Simulation summary

Cd5HgMg4Te10 (space group C222, orthorhombic) by DFT (PBEsol) -> mixing energy relative to Mg2Cd3Te5 and Mg2Hg3Te5 in the I-4m2 structure 0.945 meV atom⁻¹
Mg2CdHg2Te5 (space group C222) by HISS (remark: doubtful: it includes the strain energy of another functional's geometry) -> mixing energy relative to Mg2Cd3Te5 and Mg2Hg3Te5 in the I-4m2 structure 1.242 meV atom⁻¹